Q: What does optPBE-vdW give for a neutral vacancy on the oxygen sublattice (next to 2 In and 1 Sb) in MoIn$_{2}$SbO$_{8}$ in No. 65 (cell size N$_{atoms}$ = 24) (remark: not the ground state; doubtful: the moment doesn't fit the electron count, so bands are partly filled on this k-mesh)?
A: The net μ$_{spin}$ per cell is 1.783 μ_B and the maximum local spin moment is 0.677 μ_B.

Q: What does r²SCAN+D3(BJ) give for a neutral Zn-on-N antisite in Sc3ZnN in Imma (30-atom cell)?
A: The net μ$_{spin}$ per cell is 0.941 μ_B and the maximum local spin moment is 0.086 μ_B.

Task: estimate the vdW-DF-cx result for substitutional rhenium on the nickel site in hexagonal perovskite barium nickelate (1 out of 6).
Answer: net μ$_{spin}$ per cell 3 μ_B and maximum local spin moment 0.889 μ_B

Q: What does r²SCAN+D3(BJ)-ATM give for substitutional sulfur on the chlorine site in Rb$_{2}$PdF$_{2}$Cl$_{2}$ in No. 65 (1 out of 8)?
A: The net μ$_{spin}$ per cell is 1 μ_B and the maximum local spin moment is 0.459 μ_B.

Task: estimate the r2SCAN result for a neutral Ni vacancy (site 3 of 3) in PtNi3O6 in R3 (40-atom cell).
Answer: net μ$_{spin}$ per cell 0.000 μ_B and maximum local spin moment 1.572 μ_B

Task: estimate the r2SCAN result for substitutional hafnium on the aluminum site in zinc blende aluminum nitride (6.25% Hf doping) (remark: doubtful).
Answer: net μ$_{spin}$ per cell 0.219 μ_B and maximum local spin moment 0.013 μ_B

Q: What does optPBE-vdW give for substitutional manganese on the iron site (site 1 of 2) in orthorhombic iron disilicide (1 out of 8)?
A: The net μ$_{spin}$ per cell is 0.996 μ_B and the maximum local spin moment is 0.870 μ_B.

Task: estimate the AM05+U result for Fe substituting for Ta (site 2 of 2) in BiTaO4 in P-1 (25% Fe).
Answer: net μ$_{spin}$ per cell 5 μ_B and maximum local spin moment 4.267 μ_B

Task: estimate the r2SCAN result for substitutional tantalum on the tin site in rock salt tin selenide in No. 225 (1 out of 16) (remark: doubtful: the moment doesn't fit the electron count, so bands are partly filled on this k-mesh).
Answer: net μ$_{spin}$ per cell 2.235 μ_B and maximum local spin moment 1.289 μ_B

Q: What does HISS give for substitutional ruthenium on the iridium site in IrNi$_{7}$ in No. 225 (1 out of 4) (remark: doubtful)?
A: The net μ$_{spin}$ per cell is 32.17 μ_B.

Task: estimate the PBEsol result for substitutional ruthenium on the cadmium site in zinc blende cadmium telluride in No. 216 (1 out of 16).
Answer: net μ$_{spin}$ per cell 1.978 μ_B and maximum local spin moment 1.080 μ_B

Q: What does r2SCAN give for substitutional magnesium on the nickel site in Y$_{2}$CoNiO$_{6}$ in No. 148 (1 out of 4)?
A: The net μ$_{spin}$ per cell is 9.999 μ_B and the maximum local spin moment is 1.506 μ_B.

Q: What does DD-r²SCANH give for a neutral vacancy on the tin sublattice (site 1 of 3) in CdSnO$_{2}$ in No. 1 (cell size N$_{atoms}$ = 24) (remark: doubtful)?
A: The net μ$_{spin}$ per cell is 0.500 μ_B and the maximum local spin moment is 0.147 μ_B.

Task: estimate the r²SCAN+D3(BJ) result for a neutral In vacancy (site 3 of 4) in In7NP6 in Imm2 (28-atom cell) (remark: doubtful: the moment doesn't fit the electron count, so bands are partly filled on this k-mesh).
Answer: net μ$_{spin}$ per cell 1.667 μ_B and maximum local spin moment 0.803 μ_B

Q: What does r2SCAN give for a neutral vacancy on the germanium sublattice (next to 4 Ge) in Ge$_{2}$Si in No. 157 (cell size N$_{atoms}$ = 36) (remark: doubtful)?
A: The net μ$_{spin}$ per cell is 0.249 μ_B and the maximum local spin moment is 0.041 μ_B.

Task: estimate the PBEsol result for substitutional indium on the cadmium site in CdCr$_{2}$SnO$_{6}$ in No. 146 (1 out of 4) (remark: doubtful: the moment doesn't fit the electron count, so bands are partly filled on this k-mesh).
Answer: net μ$_{spin}$ per cell 24.48 μ_B and maximum local spin moment 2.868 μ_B

Task: estimate the rev-vdW-DF2 result for Ta substituting for W in a sheet of Ag2WSe4 (1 in 4) (remark: doubtful).
Answer: net μ$_{spin}$ per cell 0.499 μ_B and maximum local spin moment 0.048 μ_B

Task: estimate the r2SCAN result for Ba substituting for Rb (4-fold site) in Rb2PdO2 in Cmc21 (1 in 12).
Answer: net μ$_{spin}$ per cell 1 μ_B and maximum local spin moment 0.326 μ_B

Task: estimate the vdW-DF2 result for substitutional iron on the vanadium site in SrV$_{2}$O$_{5}$ in No. 59 (1 out of 8) (remark: doubtful: the moment doesn't fit the electron count, so bands are partly filled on this k-mesh).
Answer: net μ$_{spin}$ per cell 3.321 μ_B and maximum local spin moment 3.609 μ_B

Q: What does r²SCAN+rVV10 give for a neutral vacancy on the potassium sublattice in K$_{2}$AgCoH$_{6}$ in No. 164 (cell size N$_{atoms}$ = 30)?
A: The net μ$_{spin}$ per cell is 1 μ_B and the maximum local spin moment is 0.368 μ_B.

Task: estimate the PBEsol result for a neutral vacancy on the oxygen sublattice in Sr$_{2}$Fe$_{2}$OS$_{2}$F$_{2}$ in No. 139 (cell size N$_{atoms}$ = 36) (remark: doubtful).
Answer: net μ$_{spin}$ per cell 27.49 μ_B

Task: estimate the PBEsol result for a neutral Cd vacancy in CdIn2GeO6 in R3 (40-atom cell).
Answer: net μ$_{spin}$ per cell 2 μ_B and maximum local spin moment 0.213 μ_B

Task: estimate the EV93 result for neutral tin on the iodine site (4-fold site) in HgTl$_{2}$SnI$_{4}$ in No. 12 (cell size N$_{atoms}$ = 24) (remark: doubtful).
Answer: net μ$_{spin}$ per cell 0.993 μ_B and maximum local spin moment 0.251 μ_B

Q: What does LDA give for substitutional phosphorus on the oxygen site (3-fold site) in NaLa$_{2}$C$_{3}$O$_{9}$F in No. 187 (1 out of 27)?
A: The net μ$_{spin}$ per cell is 1 μ_B and the maximum local spin moment is 0.848 μ_B.

Task: estimate the r2SCAN result for a neutral Al vacancy (site 1 of 2) in LiHAlPO5 in P-1 (36-atom cell).
Answer: net μ$_{spin}$ per cell 3 μ_B

Task: estimate the PBEsol result for P substituting for Se (4-fold site) in Fe3Se4 in R-3 (1 in 16).
Answer: net μ$_{spin}$ per cell 15.71 μ_B and maximum local spin moment 1.507 μ_B

Task: estimate the PBEsol result for substitutional bromine on the oxygen site (site 1 of 2) in Sr$_{2}$MnAsO$_{6}$ in No. 87 (1 out of 24) (remark: doubtful: the moment doesn't fit the electron count, so bands are partly filled on this k-mesh).
Answer: net μ$_{spin}$ per cell 16.85 μ_B and maximum local spin moment 3.433 μ_B

Q: What does BEEF-vdW give for substitutional scandium on the tantalum site in 6H-Ba$_{4}$Ta$_{2}$O$_{9}$ in No. 176 (1 out of 4)?
A: The net μ$_{spin}$ per cell is 2 μ_B and the maximum local spin moment is 0.316 μ_B.

Task: estimate the r2SCAN result for a neutral vacancy on the indium sublattice (site 2 of 3) in In$_{3}$GaAl$_{3}$N$_{7}$ in No. 160 (cell size N$_{atoms}$ = 42).
Answer: net μ$_{spin}$ per cell 3 μ_B and maximum local spin moment 0.658 μ_B

Q: What does LDA give for a neutral vacancy on the strontium sublattice (site 2 of 2) in Sr$_{4}$N$_{2}$BrI in No. 166 (cell size N$_{atoms}$ = 32) (remark: doubtful: the moment doesn't fit the electron count, so bands are partly filled on this k-mesh)?
A: The net μ$_{spin}$ per cell is 1.788 μ_B and the maximum local spin moment is 0.515 μ_B.

Task: estimate the r2SCAN result for substitutional tin on the aluminum site in zinc blende aluminum arsenide (25% Sn doping) (remark: doubtful).
Answer: net μ$_{spin}$ per cell 0.191 μ_B and maximum local spin moment 0.044 μ_B

Task: estimate the PBEsol result for substitutional selenium on the bromine site (next to 1 Fe) in Cs$_{3}$FeBr$_{5}$ in No. 140 (1 out of 20).
Answer: net μ$_{spin}$ per cell 17 μ_B and maximum local spin moment 3.440 μ_B